crystal & symmetry & system & functional & theoretical bandgap energy [eV] \\
\hline
Ga$_{4}$AlN$_{4}$As & I$\bar{4}$m2 & at 20 GPa & HSE12 & 0.00 \\
HfWSi & Pnma & - & hybrid DFT (HSE06) & 0.00 \\